First-principles data

Formula & Symmetry & Case & measured & Method & Remark & Result \\
\hline
BaCaSi & Pnma & - & - & hybrid DFT (HSE06) & - & lattice thermal conductivity in its best direction at 300 K by the Boltzmann equation in HSE06 2.23 W/(m K) \\
Lu4AgHg3 & I4/mmm & - & - & Meep, on r²SCAN+rVV10 & - & wire-grid extinction ratio at 365 nm 25.1 dB; wire-grid transmittance at 365 nm 66 % \\
Ca2Ag5 & Ibam & (101) face & - & DFT (r2SCAN) & - & work function 3.37 eV \\
cubic strontium molybdenum trioxide & - & (211) face & - & DFT (r2SCAN) & - & surface energy 1.54 J/m² \\
Ba3Au4Sn4 & Immm & - & - & the bands' velocities (r²SCAN, with PBEsol's spin-orbit correction) & - & plasma energy in r2SCAN, with any correction for spin-orbit coupling 3.19 eV \\
In3AsP2 & Cc & - & - & hybrid DFT (HSE06) & - & assured density-of-states mass of the holes in HSE06 0.66 mₑ \\
MgAg3Ga & P21/c & - & - & DFT (r2SCAN) & - & density 8.02 g/cm³; energy above competing phases 26 meV/atom; cohesive energy 2.71 eV/atom; states at Fermi level 0.27 per eV per atom \\
SrPd3O6 & Cmmm & - & - & Boltzmann equation in r²SCAN & without scattering by electrons & ratio of the best direction's lattice thermal conductivity to the worst's at 300 K by the Boltzmann equation in r2SCAN 1.10; lattice thermal conductivity in r2SCAN at 300 K in the worst direction 33.5 W/(m K); mean lattice thermal conductivity at 300 K by the Boltzmann equation in r2SCAN 35.38 W/(m K) \\
zinc orthosilicate-III & Pnma & - & - & Boltzmann equation in r²SCAN & - & share of the lattice thermal conductivity that is tunnelling between modes at 300 K by the Boltzmann equation in r2SCAN 1.89 %; ratio of the best direction's lattice thermal conductivity to the worst's at 300 K by the Boltzmann equation in r2SCAN 1.46; lattice thermal conductivity in its worst direction at 300 K by the Boltzmann equation in r2SCAN 8.86 W/(m K); mean width of the phonons, as a share of their frequency, at 300 K by the Boltzmann equation in r2SCAN 1.25 %; mean lattice thermal conductivity at 300 K by the Boltzmann equation in r2SCAN 11.54 W/(m K); mean lattice thermal conductivity in r2SCAN at 300 K in grains of 20 nm 2.83 W/(m K) \\
tetragonal double perovskite Sr2GaSbO6 & - & - & - & hybrid DFT (HSE06) & - & formation energy -2.28 eV per atom \\
Ba2V3O9 & P21 & - & - & r²SCAN+U & - & formation energy -2.85 eV per atom \\
ErBiO3 & Pnma & - & - & hybrid DFT (HSE06) & 4f levels left out & theoretical band gap 3.96 eV \\
Lu4MgGe4 & Pnma & - & - & DFT (r2SCAN) & - & magnetic moment 0.00 μB per atom \\
spinel Y2CdS4 & Fd-3m & - & density 3.94 g/cm³ (spinel, X-ray density) & DFT (r2SCAN) & - & density 3.91 g/cm³; energy above competing phases -2 meV/atom; cohesive energy 4.97 eV/atom \\
CuSnON & Pmc21 & - & - & hybrid DFT (HSE06) & - & theoretical band gap 1.31 eV \\
AgZnGaS3 & Cm & - & - & phonons at Γ and the response to a field (r²SCAN) & - & static permittivity, as AMSET was given it 9.0; polar phonon's effective energy 38 meV \\
Ru2B3 & P63/mmc & - & - & DFT (r2SCAN) & - & resistivity at 300 K of a square wire 8 nm wide in r2SCAN, with any correction for spin-orbit coupling 13.4 μΩ cm; Drude lifetime of the electrons at 300 K in r2SCAN, with any correction for spin-orbit coupling 39.3 fs; phonon-limited resistivity at 77 K by Ziman's formula in r2SCAN, with any correction for spin-orbit coupling 0.35 μΩ cm; plasma energy in r2SCAN, with any correction for spin-orbit coupling 4.90 eV; rise of the phonon-limited resistivity with temperature at 300 K in r2SCAN, with any correction for spin-orbit coupling 0.466 % per K; ratio of the highest to the lowest resistivity by direction 1.93 \\
ZrOTe & P4/nmm & wavelength: 589 & - & HSE06 with independent particles, at long wavelengths & - & long-wave refractive index by independent particles on HSE06's bands 3.08; long-wave birefringence by independent particles on HSE06's bands 0.491 \\
GdTeCl & Pmmn & - & - & r²SCAN with the gap of HSE06, with independent particles & - & film's extinction coefficient k at 193 nm 1.23; film's refractive index n at 193 nm 2.10 \\
Au2SiO3 & Cmcm & - & - & Boltzmann equation in r²SCAN & - & share of the lattice thermal conductivity that is tunnelling between modes at 300 K by the Boltzmann equation in r2SCAN 12.85 %; ratio of the best direction's lattice thermal conductivity to the worst's at 300 K by the Boltzmann equation in r2SCAN 2.76; lattice thermal conductivity in r2SCAN at 300 K in the worst direction 1.76 W/(m K); mean width of the phonons, as a share of their frequency, at 300 K by the Boltzmann equation in r2SCAN 6.45 %; mean lattice thermal conductivity at 300 K by the Boltzmann equation in r2SCAN 2.87 W/(m K) \\
Hf3NbC4 & R-3m & - & - & DFT (r2SCAN) & - & density 11.56 g/cm³; energy above competing phases 5 meV/atom; cohesive energy 7.98 eV/atom; states at Fermi level 0.23 per eV per atom \\
SrBiO2I & Cmcm & - & - & r²SCAN+rVV10 & - & formation energy -2.06 eV per atom \\
La4GeP2 & Cmcm & - & - & r²SCAN+rVV10 & - & formation energy -1.34 eV per atom \\
CaLaN4 & P4/mmm & - & - & DFT (r2SCAN) & - & formation energy -0.79 eV per atom \\
BiIn2Te3 & Immm & (103) face & - & r²SCAN+rVV10 & - & work function 4.33 eV \\
NiTaO4 & I41md & - & - & harmonic phonons (r²SCAN, with PBEsol+U's Born charges) & - & zero-point energy by r2SCAN 69.5 meV per atom; top of the phonon spectrum by r2SCAN 847 cm⁻¹; lowest phonon among the waves that double the cell (negative if imaginary) by r2SCAN 57 cm⁻¹; ratio of the lowest phonon gap's upper edge to its lower (1 if there is no gap) by r2SCAN 1.02; harmonic heat capacity per volume at 298 K by r2SCAN 2.931 MJ/(m³·K) \\
Ta2PtBe2 & P4/mbm & (201) face & - & DFT (r2SCAN) & - & work function 4.66 eV \\
Ru2FeSi & Fm-3m & (211) face & - & DFT-PBEsol & - & surface energy 2.83 J/m² \\
Ti2Ag & I4/mmm & - & - & DFT (r2SCAN) & - & volume 17.1 Å³ per atom \\
Mg2GeSiN4 & I-42m & - & - & Boltzmann equation in r²SCAN & - & ratio of the best direction's lattice thermal conductivity to the worst's at 300 K by the Boltzmann equation in r2SCAN 1.25; lattice thermal conductivity in its worst direction at 300 K by the Boltzmann equation in r2SCAN 68.28 W/(m K); mean width of the phonons, as a share of their frequency, in r2SCAN at 300 K 0.3 %; mean lattice thermal conductivity at 300 K by the Boltzmann equation in r2SCAN 79.43 W/(m K) \\
TaGa3 & I4/mmm & wavelength: 2880, thickness: 10 & - & r²SCAN, for the best-conducting or the mean polarisation & above a zero of ε1 at 0.43 eV that is too damped to count & energy of the lowest plasmon for the best-conducting or the mean polarisation 16.04 eV \\
Mg3TeSe2 & Cmc21 & - & - & r²SCAN+rVV10 & - & volume 28.3 Å³ per atom \\